| Crystal | Symmetry | System | Method | Remark | Result | measured |
|---|---|---|---|---|---|---|
| monoclinic Ta2Al3 | C2/m | - | PBEsol | - | density of states within about 0.2 eV of the Fermi level 0.439 states/eV per atom; Drude plasma energy (mean over directions) 3.943 eV; resistivity times mean free path, ρλ (mean over directions) 16.18 10⁻¹⁶ Ω m² | - |
| rhombohedral CaMgS2O8 | R-3 | - | PET-MAD-S 1.6+D3(BJ) (machine-learned potential) | - | volume 11 Å³/atom | - |
| hexagonal CrNi2 | P6_3/mmc | - | PBEsol | without LO-TO splitting | top optical phonon 317 cm-1 | - |
| tetragonal Ru3Ni2Al5 | P4/mmm | - | HSE06 | - | calculated band gap 0.0 eV | - |
| rhombohedral Hf2AlC | R-3m | - | r²SCAN | doubtful | Drude plasma energy (along c) 2.250 eV | - |
| GaAl2B2N5 | R3m | -2.25% biaxial strain in the (0001) plane, other dimensions held | PBEsol | - | mean distance to the nearest neighbour 1.672 Å; shortest distance from N to its first shell of neighbours 1.497 Å; longest distance from N to its first shell of neighbours 1.916 Å | - |
| CoAg3C6As6 | P-31m | - | LDA | doubtful: it relaxed to a cell whose proportions differ from the given one's by over 8% | lowest optical phonon at the zone centre (negative if imaginary) -66.17 cm⁻¹; mean electronic relative permittivity 13.96; long-wavelength refractive index (mean over directions) 3.736 | - |
| orthorhombic TaCo2Al2 | Fmmm | - | PBEsol+DMFT | - | largest lasting moment of a d shell in the paramagnet 0.697 μB; largest instantaneous moment of a d shell 1.510 μB; mass enhancement of the quasiparticles 2.272 | - |
| tetragonal MgInAlSe4 | I-4 | (110) in-plane biaxial strain of +0.5% | r2SCAN+D3(BJ) | - | calculated smallest direct gap 2.419 eV | - |
| rhombohedral MoSTe | R3m | - | PBEsol+DMFT | - | largest lasting moment of a d shell in the paramagnet 0.067 μB; largest instantaneous moment of a d shell 1.765 μB | - |
| beta-Mg2Si | - | (110) in-plane biaxial strain of +2% | r2SCAN0 | - | calculated band gap 1.2 eV | unstrained Mg2Si (antifluorite, Fm-3m): band gap = 0.77 eV (0 K) |
| hexagonal ZrPtIn | P-62m | - | r²SCAN | - | bulk modulus 154 GPa | - |
| monoclinic ordered Mg0.2Zn0.8Te0.4Se0.6 | Cm | - | PBEsol | without LO-TO splitting | top optical phonon 295 cm-1 | - |
| cubic ordered ScSe0.75S0.25 | Pm-3m | - | r²SCAN | - | density 4.724 g/cm³; mean distance to the nearest neighbour 2.702 Å; lattice constant a 5.403 Å; mean distance from the Sc site to its 6 nearest neighbours 2.702 Å | - |
| CaBiO3 | R3 | at 5 GPa | r²SCAN | - | change in volume -4.671 % | - |
| tetragonal LiBaSeH | P4/nmm | - | LDA | - | calculated smallest direct gap 1.830 eV | - |